First-principles data

| Compound | Space group | System | Theory | Remark | Specific surface energy [J m⁻²] |
|---|---|---|---|---|---|
| tetragonal BaScAs | No. 129 | (101)-oriented surface, 11.9 Å thin film | optB88-vdW | doubtful: it includes the strain energy of another functional's geometry | 0.86 |
| tetragonal Cd₃Zn₂Te₅ | No. 119 | (100)-oriented surface, 4.5 Å thin film | GGA-PBEsol | - | 0.25 |
| orthorhombic In₅As₂Sb₃ | No. 44 | (100)-oriented surface, 9.0 Å thin film | MACE-MPA-0 (machine-learned potential) | - | 0.40 |
| hexagonal Mg₂Ni₃As | No. 194 | (10-10)-oriented surface, 12.9 Å thin film | GGA-PBEsol | - | 1.65 |